Formula	Space group	Case	Theory	Remark	Result
monoclinic zirconium oxide	-	Zr-site Ge complexed with O-site C, charge +4, at a 3-fold site of O, C1 symmetry, local vibrational mode: the 3rd highest of 3	RPBE at r2SCAN's lattice	its lab check passed, but had no case like this	harmonic wavenumber 859 cm-1
bare Ru(0001)	-	band of the skeletal bend at Ru bonded to C and 9 Ru (mixed with the skeletal bend at CH2 bonded to C and three Ru; antisymmetric Ru-C stretch of CH2 bonded to C and three Ru; one mode per cell) at the reacting site before the step Et* → CH2=CH2* + H* (earlier: Et is adsorbed alone), 1.0 nm² cell	r2SCAN+rVV10	such values missed their lab check in r2SCAN+rVV10	harmonic wavenumber 314 cm-1; ν̃_harm with H replaced by ²H 268 cm-1
α-cristobalite SiO₂(101) slab bearing 4.9 single silanols (≡Si-OH) per square nanometer of surface	-	loss peak (mostly the O-H stretch of hydrogen-bonded OH bonded to Ta) in the infrared difference spectrum (after less before, reacting groups only, field normal to the surface, 20 cm-1 line width) of the step Ta-O-H* + HfCl4 → Ta-O-HfCl3* + HCl (earlier: TaCl5 binds at O-H and loses Cl as HCl, then H2O replaces the grafted group's Cl with OH, releasing HCl (four times)), in-plane cell area of 1.6 nm²	r2SCAN+rVV10	such values missed their lab check in r2SCAN+rVV10; the product may have lower forms	harmonic wavenumber 3464 cm-1
ordered Hf₀.₅Zr₀.₅O₂	Pc	Hf-site Ga complexed with O-site C, polar orthorhombic phase, Hf and Zr in alternate (001) planes, charge +3, at a 3-fold site of O, C1 symmetry, local vibrational mode: the 2nd highest of 4	r2SCAN	its lab check passed, but had no case like this; the structure may be metastable in r2SCAN	harmonic wavenumber 936 cm-1; harmonic LVM frequency (defect carbon as ¹³C instead of ¹²C) 913 cm-1; harmonic LVM frequency with one ¹⁶O located 1.40 Å from the defect C replaced by ¹⁸O 927 cm-1
Mo(110) with no preadsorbed species	-	band of the symmetric Mo-N stretch of N bonded to two C and two Mo (mixed with the motion of the slab's own bonds; one mode per cell) at the reacting site before the step NMe2* → NMe* + CH3* (earlier: NMe2 is adsorbed alone), in-plane cell area of 1.1 nm²	r2SCAN+rVV10	such values missed their lab check in r2SCAN+rVV10	harmonic wavenumber 317 cm-1; ν̃_harm with H replaced by ²H 293 cm-1
amorphous InGaZnO4 with 6.9 OH per nm²	-	band of the O-Zn stretch of Zn bonded to two O (mixed with the In-O stretch of O bonded to Ga, In and Zn; one mode per cell) at the reacting site after the step O-H* + O-ZnEt* → (O)2Zn* + C2H6 (earlier: ZnEt2 binds at O-H and loses Et as C2H6), 1.2 nm² cell	rev-vdW-DF2	such values missed their lab check in r2SCAN+rVV10; one small patch, and a learned potential made the glass; the product may have lower forms	harmonic wavenumber 694 cm-1
indium(III) phosphide (InP)	-	In-site Si complexed with P-site N, charge +1, C3v symmetry, local vibrational mode: the 3rd highest of 6	RPBE at r2SCAN's lattice	may lie within the host's longitudinal optical band	harmonic frequency calculated in the 64-atom host supercell with one k-point 354 cm-1
Al(111) with no preadsorbed species	-	band of the C-O stretch of CO bonded to Ru (mixed with the C-O stretch of CO bonded to Al; the higher in wavenumber of 2 such; one mode per cell) at the reacting site after the step Ru(dmbd)(CO)3 → Ru(dmbd)(CO)2* + CO* (dmbd = 2,3-dimethylbutadiene), in-plane cell area of 1.1 nm²	rev-vdW-DF2	such values missed their lab check in r2SCAN+rVV10; the product may have lower forms	harmonic wavenumber 1951 cm-1
AlN(10-10), with one F on each top Al and one H on each top N	-	band of the antisymmetric Al-N stretch of NH bonded to three Al (7 modes per cell), in-plane cell area of 0.9 nm²	rev-vdW-DF2	-	intensity-weighted ⟨ν̃_harm⟩ 643 cm-1
β-Si₃N₄(0001) functionalized with NH₂ at 6.0/nm² and NH at 6.0/nm²	-	band of the Si-N stretch of NH2 bonded to Si (one mode per cell) at the reacting site before the step N-Hf(NH2)(NMe2)2* + NH3 → N-Hf(NH2)2(NMe2)* + HNMe2 (earlier: Hf(NMe2)4 binds at N-H and loses NMe2 as HNMe2, then NH3 replaces the grafted group's NMe2 with NH2, releasing HNMe2), in-plane cell area of 1.5 nm²	PBEsol	such values missed their lab check in r2SCAN+rVV10	harmonic wavenumber 858 cm-1
aluminium arsenide (AlAs)	-	As-site Te complexed with As-site C, charge 0, Cs symmetry, local vibrational mode: the highest of 13 found about its light atoms, mainly a stretch of Al-C	RPBE at r2SCAN's lattice	further local modes may be missing	harmonic frequency calculated in the 64-atom host supercell with one k-point 639 cm-1
gallium(III) nitride (GaN)	-	F in an interstitial position complexed with Ga-site Be, charge 0, C1 symmetry, local vibrational mode: the highest of 5	RPBE at r2SCAN's lattice	may lie within the host's longitudinal optical band	harmonic wavenumber 752 cm-1